DFT results

According to DFT (r2SCAN), LaNi3Sn2 in P-62m has an electrons per atom (filled shells, Sn 5s) of 1.4, a band centre from the Fermi level (filled shells, Sn 5s) of -8.04 eV, an electrons per atom (filled shells, Sn 5p) of 3.0 and a band centre from the Fermi level (filled shells, Sn 5p) of -3.20 eV.
According to DFT (r2SCAN), La2MgIr4Si3 in P-4m2 has an interband ε2 (3 eV) of 15 and an interband ε2 (5 eV) of 8.3.
At the DFT (r2SCAN) level, LaNi4Ga8 in I4/mmm shows a resistivity times mean free path along worst axis of 19.2 ×10⁻¹⁶ Ω m².
According to r2SCAN+rVV10, K3Ce3PaS8 in R-3m has a magnetisation of 0.11 T.
At the DFT (r2SCAN) level, Ti3Zn3C in Fd-3m (remark: metallic, and in good metals electrons carry most of the heat) shows a bulk over shear modulus of 1.44, a longitudinal sound speed of 6.65 km/s, a transverse sound speed of 4.00 km/s, a mean sound speed of 4.42 km/s, a Debye temperature of 552 K and a minimum lattice thermal conductivity of 1.4 W/(m K).
According to DFT (r2SCAN), Zr6RhP2 in P-62m has a colour CIELAB (L*) of 80, a colour CIELAB (a*) of -1, a colour CIELAB (b*) of 4 and a colour CIELAB (C*) of 5.
According to DFT (r2SCAN), Fe2TiGe in P4/mmm has a nearest neighbours (Fe–Fe) of 2.64 Å and a nearest neighbours (Ti–Ge) of 2.64 Å.
According to DFT (r2SCAN), Ti5FeNi4 in P4/mmm has a bulk modulus of 150 GPa.
At the DFT (r2SCAN) level, AgVO3 in R-3 shows a mean electron mass of 4.00 electron masses.
At the r2SCAN+rVV10 shifted to the HSE06 gap level, BiCuP2Se6 in R-3 shows a computed onset above band gap of 0.29 eV, an onset of direct absorption at 10 per μm of 2.59 eV, a direct absorption at 589 nm of 0.00 per μm and an efficiency of an ideal solar cell 0.5 μm thick by direct absorption of 15.2 %.
At the DFT (r2SCAN) level, Sr2MgZn3Ga4 in P-4m2 shows a colour CIELAB (L*) of 77, a colour CIELAB (a*) of -2, a colour CIELAB (b*) of -2 and a colour CIELAB (C*) of 2.
According to r2SCAN+rVV10, C4H12Si in Pnma has an elastic constant (C11) of 12.1 GPa, an elastic constant (C12) of 4.4 GPa, an elastic constant (C13) of 3.6 GPa, an elastic constant (C22) of 9.4 GPa, an elastic constant (C23) of 3.5 GPa and an elastic constant (C33) of 13.6 GPa.
According to DFT (r2SCAN), NaLiPbO3 in C2/m has an electron mass (along b) of 0.35 m_e, an electron mass (at 14° from a) of 0.37 m_e and an electron mass (at 14° from the normal to the ab plane) of 0.41 m_e.
At the DFT (r2SCAN) level, Ta2Co3Ru3 in Pmmm shows a log moment slope with log volume of 2.92 and a hydrostatic bulk modulus of 228 GPa.
At the DFT (r2SCAN) level, BaZnSi in P-6m2 shows an interband ε2 (0.5 eV) of 3.8, an interband ε2 (0.75 eV) of 0.22, an interband ε2 (1 eV) of 7.8, an interband ε2 (1.25 eV) of 33, an interband ε2 (1.5 eV) of 21 and an interband ε2 (2 eV) of 9.4.
At the r2SCAN+rVV10 level, TlGeVTe3 in P2_1/m shows a resistivity times mean free path along worst axis of 960 ×10⁻¹⁶ Ω m² and a spin polarisation of current of 82 %.